DFT results

α-quartz germania, hydrogen-aluminum pair (H$_\text{i}$–Al$_\text{Ge}$), charge +1, spin 1/2, about C1 symmetry, nucleus: Al with 4 O at 1.69 to 1.82 Å, part of the defect, 1.82 Å from the atom with the most spin | HSE06 (remark: HSE06, which gave the structure, may spread the hole too far; the isotropic part lacks core polarization) | smallest-magnitude principal component of A(²⁷Al): -27.3 MHz | principal ²⁷Al hyperfine coupling of second-largest magnitude: -30.1 MHz | largest-magnitude principal value of the ²⁷Al hyperfine tensor: -30.7 MHz
theta-aluminum oxide, hydrogen-vacancy pair (H$_\text{i}$–V$_\text{Al}$), charge +1, spin 3/2, on the Al site with 4 O at a mean 1.77 Å, about Cs symmetry, nucleus: Al with 6 O at 1.85 to 2.01 Å, 1.91 Å from the atom with the most spin, mean of 2 alike | HSE06 (remark: the isotropic part lacks core polarization) | smallest-magnitude principal component of A(²⁷Al): -7.01 MHz | principal ²⁷Al hyperfine coupling of second-largest magnitude: -8.12 MHz | largest-magnitude principal value of the ²⁷Al hyperfine tensor: -8.35 MHz
wurtzite AlN (P63mc), C on N's site next to S on N's site, charge +1, spin 1/2, about Cs symmetry, nucleus: Al with 3 N at 1.85 to 1.86 Å and 1 S at 2.21 Å, 3.15 Å from the atom with the most spin | HSE06 (remark: the isotropic part lacks core polarization) | smallest-magnitude principal component of A(²⁷Al): 5.40 MHz | principal ²⁷Al hyperfine coupling of second-largest magnitude: 5.64 MHz | largest-magnitude principal value of the ²⁷Al hyperfine tensor: 7.26 MHz